First-principles data

compound & symmetry & case & method & remark & initial-state Sn 3d binding-energy shift from the perfect crystal (one atom 2.6 Å from the defect's centre) [eV] & initial-state Sn 3d binding-energy shift from the perfect crystal (one atom 2.9 Å from the defect's centre) [eV] & initial-state Sn 3d binding-energy shift from the perfect crystal (one atom 4.1 Å from the defect's centre) [eV] \\
\hline
rutile SnO$_{2}$ & P4$_{2}$/mnm & complex of Sn-site Sb and a vacant O site (Sb$_\text{Sn}$–Va$_\text{O}$), net charge +1 e & DFT (r2SCAN) & such values missed their lab check, which had only other elements & 0.82 & 0.82 & 0.30 \\